Calculated properties

| Formula | Space group | System | Method | Remark | Result |
|---|---|---|---|---|---|
| theta-Al2O3 | - | Al vacancy (VAl), Al site in a shell of 4 O, mean radius 1.77 Å, charge states +1 and 0 with net moments of 2 μB and 3 μB respectively | HISS | the spin is unsure; this method missed its lab check | transition level above valence band (+1/0) 1.50 eV; transition level below conduction band (+1/0) 6.34 eV |
| Si2N2O | Cmc21 | C on N's site next to a vacancy of N, charge +2, atom: C with 3 Si at 1.70 to 1.81 Å, part of the defect | r²SCAN | - | Bader charge of C (ground state) -2.58 e |
| amorphous InGaO_x (In/Ga = 1/1) | - | In atom (bonded to 6 O; to 5 O without the defect; 3.62 Å from the defect) at an O vacancy (charge +2; the missing O was bonded to 3 In and 1 Ga; nearest metals In at 2.4 Å, In at 2.4 Å, Ga at 2.5 Å, In at 2.6 Å and Ga at 3.1 Å) | r²SCAN | such values missed their lab check, which had only other elements; a learned potential made the glass; includes a lasting rearrangement of the glass | quadrupole coupling C_Q of ¹¹⁵In 284 MHz; field-gradient asymmetry η 0.50 |
| MnCl2(10-14) surface | - | reaction Mn* + 2 Cl* + 2 Hacnac(g) → Mn vacancy + Mn(acnac)2(g) + 2 HCl(g) (acnac = 4-iminopent-2-en-2-olate) at a top Mn atom (originally bonded to 5 Cl), A = 1.58 nm² per surface cell | HSE06-D3(BJ)//r2SCAN+rVV10 | r2SCAN+rVV10 missed its lab check on which materials etch; a structure isn't fully relaxed; another spin state is close in energy | overall reaction energy per atom removed 3.83 eV |
| gaseous Hdmpd | - | name: 2,4-dimethyl-1,3-pentadiene | binary-encounter-Bethe (BEB) theory on G0W0 levels//ωB97X-D3(BJ) | this method missed its lab check | peak total electron-impact ionization cross section 19.2 Å² |
| amorphous organosilica (SiCOH) with a quarter of its siloxane linkages replaced by Si-CH2-Si (represented by Si32C16O48H32) | - | reaction Si-C + CH3OH → Si-OCH3 + H-C of one molecule with one Si-C bond, transition structure for one typical scissile bond (originally 1.85 Å), attack at Si bearing 2 O and 2 C, leaving-group C attached to 2 H and 2 Si at 109°, 109° and 110° to the intact bond | r2SCAN+rVV10 | the glass is a bond-switching model | imaginary wavenumber with the rest of the glass held still 859 cm-1; distance from the attacked Si to the leaving C 2.17 Å; distance from the attacked Si to the molecule's O 1.86 Å; distance from the molecule's O to the transferred H 1.34 Å; distance from the leaving C to the transferred H 1.28 Å |
| gaseous Sb(NEtMe)2(OH) | - | name: bis(ethylmethylamido)(hydroxo)antimony | PBE0-D3(BJ)//ωB97X-D3(BJ) | not checked against measurements | vertical ionization energy 7.54 eV; adiabatic ionization energy 6.96 eV |
| bare (110)-oriented NiAl surface | - | ordered monolayer of the thiol C18H38S (R-SH → RS* + ½ H2, R = octadecyl), 3.46 molecules per square nanometre, with 2 in the computational cell | BEEF-vdW on rev-vdW-DF2 geometries | not checked against measurements | reaction energy per molecule (from the uncoated surface and the gas, negative if favourable) -1.91 eV; work function of the uncoated surface 4.91 eV |
| H-terminated Si(100)-(2×1) (one H per dimer atom) after addition of 1.7 HF per nm² | - | recoil ejection of H from the surface, hydrogen at the very top of the slab, attached through 1 H–Si bond, recoiling perpendicularly outward, 0 K, 1.18 nm² cell | HSE06 on r2SCAN geometries | the same calculation in r2SCAN missed its lab check on differences between elements' cohesive energies | frozen-atom removal energy (to take neutral H far away with every atom frozen) 3.48 eV |
| SnH(CH3)3 + SiH4 → SnH2(CH3)2 + SiH3CH3 (gas-phase ligand exchange) | - | - | ωB97M-V//ωB97X-D3(BJ) | not checked against measurements | activation enthalpy at 298 K (from separated reactants, singlet path) 255.6 kJ/mol |
| zinc-blende InSb | F-43m | Nb on In's site, in the growth that favours it most, with chemical potentials relative to the elements of -0.46 eV for Nb and -0.12 eV for In | r2SCAN+rVV10 with HSE06 band edges | an unsure finite-size correction; not checked against measurements | formation energy with Fermi level at valence band top (charge 0) 2.23 eV; formation energy with Fermi level at valence band top (charge -1) 3.25 eV; formation energy with Fermi level in mid gap 2.23 eV |
| O vacancy with added NH near the interface of SiO2 on Si0.5Ge0.5(001) strained to Si | - | at a depth of 0.3 Å in the Si0.5Ge0.5 from interface 1 | HSE06 | one site in one model; one charge is only metastable; the passivant doesn't stay bonded at the defect; its rebonding leaves an atom further out short of a bond; this method missed its lab check | transition level above valence band of Si0.5Ge0.5 (0/-1) 3.44 eV; transition level above valence band of Si0.5Ge0.5 (0/-2) 2.01 eV |
| Si2Cl6 adsorbed on θ-TaN(0001), with a full layer of NH in the places of the next N | - | coverage 1.12 per nm², intact | vdW-DF2 | not checked against measurements; an idealized termination | adsorption energy (negative if bound) -0.52 eV |
| Cl-adsorbed β-Si3N4(0001) (rearranged, initially bare, 12.0 atoms/nm²) | - | removal of one surface atom as SiCl4(g), A = 1.50 nm² per surface cell | HSE06//r2SCAN+rVV10 | not checked against measurements; a rebuilt layer, which a real surface needn't reach; an upper bound | removal energy (at the easiest site found, with any ligands taken from the surface) 2.82 eV |
| amorphous GaZnO_x (Ga/Zn = 1/5) | - | Zn atom (bonded to 4 O; 2.48 Å from the defect) at interstitial H (charge +1; as a hydroxyl; nearest metals Zn at 2.4 Å, Zn at 2.4 Å, Zn at 2.5 Å, Zn at 2.5 Å and Zn at 2.7 Å) | r²SCAN | not checked against measurements; a learned potential made the glass; without the cell's charged background, about 0.2 eV higher per unit of positive charge; with the core hole its sign may differ | initial-state Zn 1s binding-energy shift (relative to its element's mean in the defect-free film) 0.15 eV; initial-state Zn 1s binding-energy shift (relative to the same atom without the defect) 0.23 eV |
| indium gallium zinc oxide (InGaZnO4) | P2/m | vacancy–Ga defect pair (VIn–GaZn), ordered cation arrangement, at the In site with 6 O nearest neighbours, mean distance 2.19 Å, net magnetization 1 μB in charge state +1 and 2 μB in charge state 0, metastable structure in charge state +1 | HSE06 | may be a broken-symmetry spin state; one charge is never the lowest (negative U); the same atoms are lower as another defect; such energies were too low in their lab check | vertical emission energy if radiative (electron capture at charge +1) 1.29 eV; vertical photoionization energy (hole release from charge +1) 1.73 eV |
| gas-phase protolysis Pt(CH3)2(cod) + CH3CH(CH3)OH → Pt(CH3CH(CH3)O)(CH3)(cod) + CH4 | - | cod: 1,5-cyclooctadiene | PBE0-D3(BJ)//ωB97X-D3(BJ) | the same calculation in ωB97M-V missed its lab check on transition metals' reaction enthalpies | reaction enthalpy at 298 K -27.0 kJ/mol |
| GaN(10-10) with all Ga on-top sites singly occupied by NH2 and all N on-top sites by H | - | band of the Si-N stretch of NH bonded to Ga and Si (mixed with the skeletal bend at Si bonded to three C and N; one mode per cell) at the reacting site after the step N-H* + SiMe3(NMe2) → N-SiMe3* + HNMe2, A_cell = 1.0 nm² | r2SCAN+rVV10 | the product may have lower forms | harmonic wavenumber 898 cm-1 |
| rearranged form of amorphous HfO2 with F, then modified (O replaced by 2 F: 1.7 per nm²) | - | recoil ejection of HfF from the surface, collective outward-normal kick to HfF, 1 Hf-O and 6 Hf-F surface bonds, Hf 1.76 Å below the highest atom, 1.19 nm² cell, 0 K | r2SCAN molecular dynamics | not checked against measurements; a learned potential made the glass | outward kinetic energy left to the HfF5 once it has escaped (estimated after a recoil of 18.57 eV) 2.92 eV; outward kinetic energy left to the HfF4 once it has escaped (estimated after a recoil of 30.95 eV) 13.83 eV |
| gas-phase reaction W(NH2)Br4 + NH3 → W(NH2)2Br3 + HBr | - | - | ωB97X-D3(BJ) | - | reaction entropy at 298 K and 1 bar -8.1 J/(mol K); zero-point contribution to the reaction enthalpy -6.4 kJ/mol |
| cubic ZnSe | - | H–Li defect pair (H_i–Li_Zn), charge 0, C3v symmetry, local vibrational mode: the highest of 3, mainly a stretch of Se-H | r²SCAN | the cell may be too small | isotope shift of the harmonic wavenumber (D in place of the defect's H) -689.4 cm-1; harmonic H/D wavenumber ratio (D in place of the defect's H) 1.405 |
| Ca/Hf co-substituted wurtzite AlN with cation-site fractions of 8.33% Ca and 8.33% Hf | - | uniform switching path through layered-hexagonal, (0001) film, ε_biax = -1%, one quasirandom Al40Ca4Hf4N48 cell | PBEsol | the same calculation in r2SCAN+rVV10 missed its lab check; real films switch at far lower fields | intrinsic coercive field from the path's steepest slope (forward) 32.4 MV/cm; intrinsic coercive field from the path's steepest slope (backward) 31.0 MV/cm |
| α-cristobalite SiO2(101) slab bearing 4.9 single silanols (≡Si-OH) per square nanometer of surface | - | gain peak (mostly the scissor of CH2 bonded to C and O) in the infrared difference spectrum (after less before, reacting groups only, field normal to the surface, 20 cm-1 line width) of the step O-HfCl3* + glycol → O-HfCl2(OCH2CH2OH)* + HCl (earlier: HfCl4 binds at O-H and loses Cl as HCl), A_cell = 1.6 nm² | r2SCAN+rVV10 | not checked against measurements; the product may have lower forms | infrared intensity gained (per cell, as that of one line of the same height) 6.8 km/mol |
| AlOF in the amorphous phase | - | ligand transfer F* + SiHCl(CH3)2 → H* + SiFCl(CH3)2, which hands H to a top Al atom (originally bonded to 4 F and 2 O), A = 1.39 nm² per surface cell | r2SCAN+rVV10 | not checked against measurements; one site of one small amorphous model; the starting site has a lower form | adsorption energy before reaction (negative if bound) -0.88 eV; reaction energy (from the separated reactants to the separated products) 0.55 eV; reaction energy (from the separated reactants to the adsorbed products, before desorption) 0.63 eV |
| amorphous GaZnO_x (Ga/Zn = 2/1) | - | Ga atom (bonded to 4 O; to 5 O without the defect; 3.90 Å from the defect) at interstitial H (charge -1; as H on metal; nearest metals Ga at 1.6 Å, Zn at 2.1 Å, Ga at 2.3 Å, Ga at 2.9 Å and Ga at 3.1 Å) | r²SCAN | not checked against measurements; a learned potential made the glass; usually not the lowest form at this charge; includes a lasting rearrangement of the glass; without the cell's charged background, about 0.2 eV higher per unit of positive charge; with the core hole its sign may differ | initial-state Ga 1s binding-energy shift (relative to its element's mean in the defect-free film) -0.28 eV; initial-state Ga 1s binding-energy shift (relative to the same atom without the defect) 0.01 eV |
| intermetallic NbAl3 | I4/mmm | He trapped at a vacancy of Nb, He coordinated by 12 Al | r²SCAN | - | Bader charge of He -0.11 e; Bader volume of He 6.2 Å³ |
| gas-phase reaction SiH2I2 + HBr → SiHBrI2 + H2 | - | - | ωB97X-D3(BJ) | - | Si-Br distance (new bond in the first product) 2.20 Å; Si-Br Mayer bond order (new bond in the first product) 1.21; Hirshfeld charge on the Si in the first product 0.23 e; H-H distance (new bond in the second product) 0.76 Å; H-H Mayer bond order (new bond in the second product) 1.00 |
| Ge(111):H with one H per top Ge | - | etch step (*Ge)SiBr3 + Br(g) → *Ge• + SiBr4(g) (Br• breaking the last Si-Ge back bond, from the Si side), A = 1.25 nm² per surface cell | r2SCAN+rVV10 | this method missed its lab check on barriers; a barrierless path may exist; its electronic state is in doubt; semilocal DFT tends to lower or remove radicals' barriers | reverse barrier (from the adsorbed products) 1.10 eV; overall barrier (largest rise from any state to a later one, desorption included) 0.32 eV |
| surface reaction CH3C(CH2)N* → CH3C(CH)N* + H* over θ-CuAl2(101) (Al/Cu termination) | - | - | optB88-vdW//rev-vdW-DF2 | the same calculation in rev-vdW-DF2 missed its lab check; the surface itself rearranges | activation barrier from the adsorbed reactant 1.04 eV |
| La2O3(0001) (hexagonal, hydroxylated, 10.0 OH/nm²) | - | Cl atom (bonded to Mo; accepting an H bond from O) of intact adsorbed MoO2Cl2, θ = 0.83 nm⁻² | r2SCAN+rVV10 | one of several forms of this termination; the surface is metastable, as it has a lower form; partly dissociated, with a bond stretched by over 18%; a bond of the surface opens | bond length Cl-Mo 2.37 Å; hydrogen-bond length from H to its acceptor (accepted from O) 2.40 Å; height above the adsorbate-free surface's top heavy atom 2.8 Å |
| Ge-doped InSb (F-43m, 9.0×10²⁰ cm⁻³, 6.25% of In sites substituted) | - | regular array of uncharged dopant atoms, r2SCAN+rVV10-optimized cell of the undoped host, spin-orbit effects omitted | r²SCAN | the same calculation in HSE06 missed its lab check; the sampled k-points may miss some valleys | rise of the absorption edge (undoped host with as many electrons in jellium) 1.145 eV; optical effective mass (undoped host with as many electrons in jellium) 0.204 m_e; unscreened plasma energy (undoped host with as many electrons in jellium) 2.47 eV |
| o-HfO2 (Pca2_1) anion-doped with S on 3.12% of the anion sublattice | - | zero external stress, Hf32O62S2 periodic cell, one domain, index 1 for the long axis and 3 for the polar axis, pointing along P relative to fluorite | r²SCAN | not checked against measurements | elastic constant C11 382 GPa; elastic constant C22 383 GPa; elastic constant C33 370 GPa; elastic constant C23 128 GPa; elastic constant C13 107 GPa; elastic constant C12 153 GPa |